Calculated properties

Crystal  Case  Functional  Remark  EB(In 3d) − ⟨EB(In 3d, defect-free film)⟩ [eV]
a-In–Ga–Zn–O with cation ratio In:Ga:Zn = 4:1:1  In atom (with a share of the trapped electrons; neighbours O at 2.20, 2.21, 2.23 and 2.34 Å; nearest metal Ga at 2.82 Å; 4.95 Å from the defect) at an O vacancy holding one H (charge -1; as H on metal; the missing O was bonded to 2 In, 1 Ga and 1 Zn; nearest metals Zn at 2.0 Å, In at 2.2 Å, In at 2.3 Å, Ga at 2.5 Å and Ga at 3.3 Å)  HSE06 ΔSCF on r2SCAN geometries  not checked against measurements; a learned potential made the glass; it may ionize in a larger cell; metals trap two of the electrons, and in HSE06 such forms are almost never as stable as charge +1; without the cell's charged background, about 0.2 eV higher per unit of positive charge  -0.33
a-InZnO (In:Zn = 2:1)  In atom (with a share of the trapped electrons; neighbours O at 2.08, 2.10, 2.17 and 2.27 Å; nearest metal In at 2.77 Å; 3.09 Å from the defect) at interstitial H (charge -1; as a hydroxyl; nearest metals Zn at 2.4 Å, Zn at 2.5 Å, In at 2.7 Å, In at 2.8 Å and In at 3.0 Å)  HSE06 ΔSCF on r2SCAN geometries  not checked against measurements; a learned potential made the glass; metals trap two of the electrons, and in HSE06 such forms are almost never as stable as charge +1; includes a lasting rearrangement of the glass; without the cell's charged background, about 0.2 eV higher per unit of positive charge  -0.35